Calculations on the Ga–Si complex (Ga(Si)–Si(C)) in 4H-SiC (in its lowest form at each charge) with HSE (remark: not checked against measurements) yield an Ω_rel at q = 0 of 18.0 Å³, a biaxial strain coefficient of the formation energy, (001) plane, tensile strain positive, charge state q = 0 of -428 meV/%, a dE_f/dε for uniaxial stress ∥ [100] (ε > 0 in tension, q = 0, min. over orientations) of -230 meV/% and a dE_f/dε for uniaxial stress ∥ [100] (ε > 0 in tension, q = 0, max. over orientations) of -139 meV/%.